Simulation summary

rVV10 predicts that monoclinic Sn2Se2S (Pm, #6) has a DOS within ~0.4 eV of E_F of 0.465 states/eV per atom, a max. Γ phonon freq. (computed cell) of 231.6 cm-1 and an enthalpy of mixing ΔH_mix from the R-3m end members Sn2Se3 and Sn2S3 of 3.823 meV/atom.

PBEsol predicts that Nb11Ru (Immm) has a DOS within ~0.4 eV of E_F of 1.092 states/eV per atom, a G_Hill of 41.94 GPa, an E_Hill of 117.4 GPa, an isotropic Poisson ratio (VRH) of 0.400, an aggregate compressional wave velocity V_P of 5.248 km/s and a polycrystalline transverse sound velocity of 2.147 km/s.

MGGAC gives tetragonal Mn2CoPt (P4/mmm, #123) a DOS within ~0.4 eV of E_F of 0.604 states/eV per atom, an electron spin polarization in an energy window around E_F of -29.92 % and a maximum local spin moment of 3.632 μ_B.

PBEsol predicts that PbGe9Si2 (P3m1) has a DOS within ~0.4 eV of E_F of 0.153 states/eV per atom, a G_Hill of 36.39 GPa, an E_Hill of 92.06 GPa, a single-crystal elastic constant C11 of 116.9 GPa, a single-crystal elastic constant C12 of 43.76 GPa and a single-crystal elastic constant C13 of 32.80 GPa.